* Nb₃Cr (110) (No. 225), 4.5 Å film: HISS D(E) averaged from about 0.2 eV below to about 0.2 eV above EF 0.885 states/eV per atom
* ZrTa₂ (101̄0) (No. 194), 14.4 Å film: MVS D(E) averaged from about 0.2 eV below to about 0.2 eV above EF 1.439 states/eV per atom
* Sc₂ZnGa, (110) surface slab, about 9 Å thick, with In for the outermost Ga: WC D(E) averaged from about 0.2 eV below to about 0.2 eV above EF 0.907 states/eV per atom
* PtCu₆ (101̄1) (No. 166), 10.4 Å film: r2SCAN+D3(BJ) D(E) averaged from about 0.2 eV below to about 0.2 eV above EF 0.324 states/eV per atom
* V₃CoNi₂Si₃ (112̄0) (No. 156), 5.6 Å film: r2SCAN meta-GGA D(E) averaged from about 0.2 eV below to about 0.2 eV above EF 0.843 states/eV per atom
* LaFeSi₂ (100) (No. 63), 6.2 Å film: DFT (PBEsol) D(E) averaged from about 0.2 eV below to about 0.2 eV above EF 0.689 states/eV per atom, spin polarisation near the Fermi level -12.55 %, largest atomic spin magnetic moment 1.734 Bohr magnetons
* Y₃RuAu₂ (110) (No. 123), 9.8 Å film: r2SCAN meta-GGA D(E) averaged from about 0.2 eV below to about 0.2 eV above EF 0.732 states/eV per atom
* Mg2Pt3Pd8 (P-1), (010) surface, 17.7 Å film: rev-vdW-DF2 D(E) averaged from about 0.2 eV below to about 0.2 eV above EF 1.278 states/eV per atom
* NiSbO₂ (001) (No. 20), 9.8 Å film: r2SCAN meta-GGA D(E) averaged from about 0.2 eV below to about 0.2 eV above EF 0.149 states/eV per atom, spin polarisation near the Fermi level -99.40 %, largest atomic spin magnetic moment 1.080 Bohr magnetons
* CoPd (112̄0) (No. 187), 4.0 Å film: HSE12s (remark: doubtful: the cells may be in different spin or electronic states, so their differences needn't come from the stated change) D(E) averaged from about 0.2 eV below to about 0.2 eV above EF 0.178 states/eV per atom, spin polarisation near the Fermi level 6.27 %
* RuFeIrSi (110) (No. 216), 6.2 Å film: HSE06 hybrid DFT D(E) averaged from about 0.2 eV below to about 0.2 eV above EF 0.325 states/eV per atom, spin polarisation near the Fermi level 6.87 %, largest atomic spin magnetic moment 3.642 Bohr magnetons
* Sc3Rh2In3 (P-62m), (10-10) surface, 12.8 Å film: DFT (PBEsol) (remark: doubtful) D(E) averaged from about 0.2 eV below to about 0.2 eV above EF 0.638 states/eV per atom
* La2PtGa (P21/m), (010) surface, 6.5 Å film: r2SCAN+SOC D(E) averaged from about 0.2 eV below to about 0.2 eV above EF 0.980 states/eV per atom
* BaSc2S3 (P-3m1), (11-20) surface, 5.7 Å film: optB88-vdW D(E) averaged from about 0.2 eV below to about 0.2 eV above EF 0.553 states/eV per atom
* MgSc₄PdCu₂ (112̄0) (No. 166), 11.7 Å film: r2SCAN meta-GGA D(E) averaged from about 0.2 eV below to about 0.2 eV above EF 0.823 states/eV per atom
* VRh4Pt4 (I4/mmm), (110) surface, 5.8 Å film: HSE06 hybrid DFT D(E) averaged from about 0.2 eV below to about 0.2 eV above EF 0.658 states/eV per atom
* Nb₈Ge (010) (No. 69), 9.7 Å film: DFT (PBEsol) D(E) averaged from about 0.2 eV below to about 0.2 eV above EF 1.093 states/eV per atom
* MgSc₃Ru₂ (110) (No. 123), 6.8 Å film: vdW-DF2 D(E) averaged from about 0.2 eV below to about 0.2 eV above EF 0.950 states/eV per atom
* Hf₂TaSe₃Te₃ (No. 8), free-standing 2D crystal, 1 layer: DFT-LDA D(E) averaged from about 0.2 eV below to about 0.2 eV above EF 0.416 states/eV per atom
* MgYSc (100) (No. 129), 8.4 Å film: DFT (PBEsol) D(E) averaged from about 0.2 eV below to about 0.2 eV above EF 1.383 states/eV per atom
* Zr₆AlN (112̄0) (No. 148), 8.4 Å film: DFT (PBEsol) D(E) averaged from about 0.2 eV below to about 0.2 eV above EF 1.118 states/eV per atom
* Nb₈V₂Mo (100) (No. 12), 7.5 Å film: r2SCAN meta-GGA D(E) averaged from about 0.2 eV below to about 0.2 eV above EF 1.258 states/eV per atom
* BaAgF₆ (112̄0) (No. 166), 11.3 Å film: r2SCAN meta-GGA D(E) averaged from about 0.2 eV below to about 0.2 eV above EF 0.433 states/eV per atom
* SrNiCuSi (P-6m2), (11-20) surface, 6.1 Å film: HISS D(E) averaged from about 0.2 eV below to about 0.2 eV above EF 0.563 states/eV per atom